Simulation summary

## intermetallic MgIr<sub>2</sub>Al (space group Fm-3m, No. 225), (210) slab
r2SCAN meta-GGA results
surface formation energy: 2.49 J/m²